Computed values

Within CCSD(T)//ωB97X-D3(BJ), the gas-phase dissociative ionization e⁻ + ZnEt(OEt) → Zn(OEt) + C2H5⁺ + 2 e⁻ (remark: not checked against measurements) is found to have a thermochemical threshold energy at 0 K of 11.17 eV.

the gas-phase dissociative ionization e⁻ + MoCp2(OH) → MoCp2⁺ + OH + 2 e⁻ was studied in ωB97M-V//ωB97X-D3(BJ) (remark: not checked against measurements), where its thermochemical threshold energy at 0 K equals 8.99 eV.